Computed values

When Ti2RuSi2 (space group Immm) is calculated with PET-OMat-S (machine-learned potential), the lowest optical phonon frequency at Γ (imaginary shown as negative) is 140.3 1/cm.